non-crystalline In–Ga–Zn oxide with [In]:[Ga]:[Zn] = 3:2:1, In atom (bonded to 6 O at 2.08 to 2.50 Å), defect-free, quenched sample 6 by r2SCAN with semicore states (remark: such values missed their lab check, which had only other elements; a learned potential made the glass) -> ¹¹⁵In NMR quadrupolar coupling parameter C_Q 267 MHz
amorphous indium-gallium oxide (2:1 In:Ga), In atom (bonded to 5 O; to 6 O without the defect; 2.87 Å from the defect) at an O vacancy with one H 4.1 Å away (charge -1; as H on metal; the missing O was bonded to 1 In and 2 Ga; the metals nearest to the vacant site are In at 1.6 Å, In at 1.6 Å, In at 2.9 Å, In at 3.2 Å and Ga at 3.5 Å) by LAK on r2SCAN geometries (remark: such values missed their lab check, which had only other elements; a learned potential made the glass; metals trap two of the electrons, and in HSE06 such forms are almost never as stable as charge +1) -> ¹¹⁵In NMR quadrupolar coupling parameter C_Q 290 MHz
amorphous indium-zinc oxide (2:1 In:Zn), In atom (bonded to 5 O and 1 H; to 5 O without the defect; 2.15 Å from the defect) at two interstitial H from a split H2 (charge 0; as one H on metal and a hydroxyl; the metals nearest to either H are Zn at 1.7 Å, In at 2.1 Å, In at 2.6 Å, In at 2.8 Å and In at 2.9 Å) by LAK on r2SCAN geometries (remark: such values missed their lab check, which had only other elements; a learned potential made the glass) -> ¹¹⁵In NMR quadrupolar coupling parameter C_Q 152 MHz
amorphous In-Zn oxide (In:Zn = 1:5), In atom (bonded to 6 O at 2.11 to 2.44 Å), defect-free, quenched sample 5 by LAK on r2SCAN geometries (remark: such values missed their lab check, which had only other elements; a learned potential made the glass) -> ¹¹⁵In NMR quadrupolar coupling parameter C_Q 116 MHz
non-crystalline In–Ga–Zn oxide with [In]:[Ga]:[Zn] = 5:1:3, In atom (bonded to 5 O at 2.04 to 2.38 Å), defect-free, quenched sample 5 by r2SCAN with semicore states (remark: such values missed their lab check, which had only other elements; a learned potential made the glass) -> ¹¹⁵In NMR quadrupolar coupling parameter C_Q 206 MHz
amorphous In-Ga-Zn oxide (In:Ga:Zn = 2:1:2), In atom (neighbours O at 2.11, 2.15, 2.23, 2.23, 2.29 and 2.36 Å; nearest metal Ga at 3.15 Å; 3.82 Å from the defect) at an O vacancy (charge +2; the missing O was bonded to 1 In, 1 Ga and 1 Zn; nearest metals Ga at 1.9 Å, Zn at 2.0 Å, In at 2.6 Å, Ga at 3.3 Å and Ga at 3.3 Å) by LAK on r2SCAN geometries (remark: such values missed their lab check, which had only other elements; a learned potential made the glass; includes a lasting rearrangement of the glass) -> ¹¹⁵In NMR quadrupolar coupling parameter C_Q -133 MHz, electric field gradient asymmetry parameter 0.65
In2O3 in the amorphous phase, In atom (bonded to 6 O; 3.16 Å from the defect) at an O vacancy holding two H (charge +2; as one H on metal and a hydroxyl; the missing O was bonded to 3 In; nearest metals In at 2.2 Å, In at 2.3 Å, In at 2.4 Å, In at 3.2 Å and In at 3.2 Å) by LAK on r2SCAN geometries (remark: such values missed their lab check, which had only other elements; a learned potential made the glass) -> ¹¹⁵In NMR quadrupolar coupling parameter C_Q -71 MHz
amorphous In-Ga-Zn oxide (In:Ga:Zn = 2:1:3), In atom (bonded to 5 O at 2.10 to 2.28 Å), defect-free, quenched sample 7 by r2SCAN with semicore states (remark: such values missed their lab check, which had only other elements; a learned potential made the glass) -> ¹¹⁵In NMR quadrupolar coupling parameter C_Q 210 MHz